{"compound": "MoSi2", "space_group": "I4/mmm, No. 139", "system": "Mo-site vacancy (V_Mo)", "method": "RPBE + dilute-defect thermodynamics", "remark": "the same calculation in r2SCAN missed its lab check on diffusion in compounds; may not be converged with the cell's size", "E_f^eff (300 °C, stoichiometric) [eV]": 2.11, "apparent defect formation energy at 300 °C, 0.2 at.% excess Mo [eV]": 5.35, "apparent defect formation energy at 300 °C, 0.2 at.% excess Si [eV]": 0.00}